First-principles data

monoclinic HfO2 (P21/c), C_O–Sn_Hf complex, O site type: 4 × Hf at mean 2.20 Å, spin polarization 2 μB at q = 0 and 1 μB at q = -1, metastable minimum used for q = 0 by HISS (remark: one charge is never the lowest (negative U); such values missed their lab check) => photon energy of vertical emission on electron capture at charge 0, if radiative 2.19 eV, E_opt (vertical), electron photoionization to the conduction band from charge -1 4.35 eV
α-Al2O3, Au_Al defect, M_tot = 0 μ_B at q = +2, M_tot = 1 μ_B at q = +1 by DD-r2SCAN (remark: such values missed their lab check) => photon energy of vertical emission on electron capture at charge +2, if radiative 5.94 eV, E_opt (vertical), electron photoionization to the conduction band from charge +1 8.94 eV, vertical emission energy for recombination of a valence band hole with the defect in charge state +1 1.21 eV, vertical optical ionization energy, hole to the valence band, initial charge state +2 4.21 eV